Computed values

Al2Rh2Mg [P4/mbm] by r²SCAN => DOS(EF) 0.29 per eV per atom
AgSbSe2 [I41/amd] by r²SCAN => DOS(EF) 0.10 per eV per atom
HfZrGe2 [Pmc21] by r²SCAN => DOS(EF) 0.17 per eV per atom
Fe2K3Cl8 [P-1] by r²SCAN+U+rVV10 => DOS(EF) 0.74 per eV per atom
Au3Co2Zr3 [P-62m] by r²SCAN => DOS(EF) 0.55 per eV per atom
GaSm3 [Pm-3m] by r²SCAN => DOS(EF) 1.14 per eV per atom
PdTi6N [P-1] by r²SCAN => DOS(EF) 0.85 per eV per atom
HfSc7 [Fm-3m] by r²SCAN => DOS(EF) 1.54 per eV per atom
Zn4Co2Y [I4/mmm] by r²SCAN => DOS(EF) 0.40 per eV per atom
AuBa3O [C2/m] by r²SCAN+rVV10 => DOS(EF) 0.69 per eV per atom
PtBaSi2 [Pmmn] by r²SCAN => DOS(EF) 0.36 per eV per atom
ordered Ba0.5Ca0.5Ga2 [Immm] by r²SCAN => DOS(EF) 0.42 per eV per atom
PuZnPN [R-3m] by r²SCAN => DOS(EF) 0.58 per eV per atom
Ga3NiTi2 [Pmm2] by r²SCAN => DOS(EF) 0.42 per eV per atom
AuPt6Mn [P4/mmm] by r²SCAN => DOS(EF) 0.82 per eV per atom
CuBa2TlO5 (Tl-1201) by r²SCAN => DOS(EF) 0.38 per eV per atom
CuPdZr2 [Amm2] by r²SCAN => DOS(EF) 0.73 per eV per atom
Sn3Pd2Ba3 [Cmcm] by r²SCAN => DOS(EF) 0.46 per eV per atom
Ni2PdSn4 [R-3m] by r²SCAN => DOS(EF) 0.31 per eV per atom
CaIrO3 [P6322] by r²SCAN => DOS(EF) 0.43 per eV per atom
Zn2Pd [C2/c] by r²SCAN => DOS(EF) 0.25 per eV per atom
In8Ag3Y3 [Immm] by r²SCAN => DOS(EF) 0.35 per eV per atom
Al2NiY [Cmcm] by r²SCAN => DOS(EF) 0.38 per eV per atom
Co2Fe3Y [P6/mmm] by r²SCAN => DOS(EF) 0.57 per eV per atom